Calculated properties

[r2SCAN+U shifted to the HSE06 gap] TiPtMnO6 (P-31c): calculated optical absorption onset relative to E_g = 0.25 eV, direct optical absorption onset E_onset at 10 μm⁻¹ = 2.40 eV, absorption coefficient at 589 nm from direct transitions = 0.00 per μm, ideal solar cell efficiency for a 0.5 μm thick absorber with direct absorption only = 14.0 %
[r2SCAN shifted to the HSE06 gap] CuKF5 (Immm): calculated optical absorption onset relative to E_g = 0.05 eV, direct optical absorption onset E_onset at 10 μm⁻¹ = 2.66 eV, absorption coefficient at 589 nm from direct transitions = 0.00 per μm, ideal solar cell efficiency for a 0.5 μm thick absorber with direct absorption only = 9.3 %